First-principles data

At the HSE06+BSE level, C$_{10}$H$_{10}$O$_{4}$Te$_{2}$ (P$\bar{1}$, #2) shows a binding energy of the lowest direct exciton of 1.132 eV and an energy of the lowest bright exciton of 2.565 eV.